{"compound": "clean NiAl(110)", "system": "etch step HF(g) → F (on 1 Al) + H (on 1 Al and 2 Ni) (HF breaking its H-F bond), surface area of 0.92 nm² per cell", "method": "r2SCAN+rVV10", "zero-point correction to the activation barrier (from the adsorbed state) [eV]": -0.14, "zero-point correction to the transition-state energy (relative to the separated reactants) [eV]": -0.11, "zero-point correction to the adsorption energy before reaction [eV]": 0.03, "zero-point correction to the reaction energy (from the separated reactants to the product) [eV]": -0.04}
{"compound": "fluorinated α-Al2O3(0001) with 15.3×10¹⁴ F/cm²", "system": "ligand transfer F* + SiCl4 → Cl* + SiFCl3, which hands Cl to a top Al atom (originally bonded to 3 O and 3 F), surface area of 1.37 nm² per cell", "method": "r2SCAN+rVV10", "zero-point correction to the activation barrier (from the adsorbed state) [eV]": -0.01, "zero-point correction to the transition-state energy (relative to the separated reactants) [eV]": 0.00, "zero-point correction to the adsorption energy before reaction [eV]": 0.01}